formula & space group & case & experiment & method & remark & result \\
\hline
TiSe2 & P42/nmc & at 4 GPa & - & GFN1-xTB (tight binding) & doubtful & DOS at EF 2.910 states/eV per atom \\
Sb & Pm-3m & - & Sb (R-3m): shear modulus 19.61 GPa (polycrystal, 298 K), Young's modulus 75.8 GPa & TPSS & - & DOS at EF 0.478 states/eV per atom; mean magnitude of the group velocity on the Fermi surface 16.22 10⁵ m/s; isotropic shear modulus μ (Hill approximation) 22.02 GPa; E_Hill 58.73 GPa; single-crystal elastic constant C11 146.2 GPa; single-crystal elastic constant C12 15.05 GPa \\
Sc₂YN₃ & P3̄m1, #164 & - & - & DFT (LDA) & - & DOS at EF 0.023 states/eV per atom \\
ordered Si₀.₅Ge₀.₅ & P6₃/mmc, #194 & - & - & PBE+SOC & - & DOS at EF 0.354 states/eV per atom; mean magnitude of the group velocity on the Fermi surface 11.27 10⁵ m/s \\
NbTiGe₂ & Amm2, #38 & -0.75% biaxial strain in the (100) plane & - & r2SCAN+SOC & - & DOS at EF 0.377 states/eV per atom; mean magnitude of the group velocity on the Fermi surface 6.757 10⁵ m/s \\
fluorite-type NiSi₂ & - & - & - & DFT (LDA) & - & DOS at EF 0.288 states/eV per atom; mean magnitude of the group velocity on the Fermi surface 6.688 10⁵ m/s; isotropic shear modulus μ (Hill approximation) 54.84 GPa; E_Hill 148.3 GPa; single-crystal elastic constant C11 209.3 GPa; single-crystal elastic constant C12 145.5 GPa \\
CoPd3 & P-6m2 & at 2 GPa & CoPd3 (phase not stated) at ambient pressure: ordered moment 1.92 μB (for Co, neutron diffraction) & optB88-vdW & - & DOS at EF 1.304 states/eV per atom; spin polarization near the Fermi level -33.05 %; maximum local spin moment 1.890 Bohr magnetons \\
SnBaO₂S & P4/mmm, #123 & at 2.5 GPa & - & DFT-r2SCAN & - & DOS at EF 0.051 states/eV per atom \\
NiPtSi & P6₃/mmc, #194 & - & - & rSCAN & - & DOS at EF 0.489 states/eV per atom \\
TiAuCs₂F₆ & Fm3̄m, #225 & at 3 GPa & - & DFT-PBEsol & - & DOS at EF 0.574 states/eV per atom \\
CoFeMn₂ & P4/mmm, #123 & - & - & optB88-vdW & - & DOS at EF 0.830 states/eV per atom; mean magnitude of the group velocity on the Fermi surface 2.544 10⁵ m/s; spin polarization near the Fermi level 82.58 %; maximum local spin moment 2.446 Bohr magnetons \\
TlInNSb & P3m1, #156 & - & - & DFT (LDA) & - & DOS at EF 0.443 states/eV per atom \\